DFT results

CuO8P2Sr2 [C2/m, No. 12], (001) face, 18.8 Å thin film by PBEsol+DMFT (remark: not the ground state) → largest lasting moment of a d shell in the paramagnet 0.857 μB, largest instantaneous moment of a d shell 0.937 μB
WTiC2 [P31m], Mn substituting for Ti (3-fold site), 1 in 9 by PBEsol+DMFT → largest lasting moment of a d shell in the paramagnet 0.288 μB, largest instantaneous moment of a d shell 1.963 μB
stannite-type CZGeS, molybdenum-for-zinc substitution (MoZn), 1 in every 5 substituted by PBEsol+DMFT → largest lasting moment of a d shell in the paramagnet 1.122 μB, largest instantaneous moment of a d shell 1.886 μB
Fe4NiPt5 [P4/mmm, No. 123], zinc-for-iron substitution (ZnFe) (site 2 of 2), with 25% zinc by PBEsol+DMFT → largest lasting moment of a d shell in the paramagnet 2.619 μB, largest instantaneous moment of a d shell 2.838 μB
Cr3HfN6Ti2 [P3m1, No. 156], neutral vacancy on the chromium sublattice (VCr) (site 1 of 3), 48-atom simulation cell by PBEsol+DMFT → largest lasting moment of a d shell in the paramagnet 2.654 μB, largest instantaneous moment of a d shell 2.928 μB
NiPtRu2 [P4mm, No. 99] by PBEsol+DMFT → largest lasting moment of a d shell in the paramagnet 0.180 μB, largest instantaneous moment of a d shell 1.595 μB, mass enhancement of the quasiparticles 1.358
AlCu2Se4Tl [I-42m, No. 121], manganese-for-copper substitution (MnCu), 1 in every 8 substituted by PBEsol+DMFT → largest lasting moment of a d shell in the paramagnet 4.784 μB, largest instantaneous moment of a d shell 4.808 μB
GaMg2MnN4 [Pmn2_1, No. 31], (110) face, 8.5 Å thin film by PBEsol+DMFT → largest lasting moment of a d shell in the paramagnet 1.905 μB, largest instantaneous moment of a d shell 2.406 μB
Fe5Al8 [I-43m], Os substituting for Fe (13-fold site), 1 in 10 by PBEsol+DMFT → largest lasting moment of a d shell in the paramagnet 1.725 μB, largest instantaneous moment of a d shell 2.227 μB
Te4V [P4/mcc, No. 124] by PBEsol+DMFT → largest lasting moment of a d shell in the paramagnet 0.513 μB, largest instantaneous moment of a d shell 1.967 μB, mass enhancement of the quasiparticles 1.482
Co2Ni3Pt5 [C2/m, No. 12] by PBEsol+DMFT → largest lasting moment of a d shell in the paramagnet 1.384 μB, largest instantaneous moment of a d shell 1.834 μB, mass enhancement of the quasiparticles 2.309
manganese ditelluride [P-3m1, No. 164], iron-for-manganese substitution (FeMn), 1 in every 9 substituted by PBEsol+DMFT → largest lasting moment of a d shell in the paramagnet 3.300 μB, largest instantaneous moment of a d shell 3.499 μB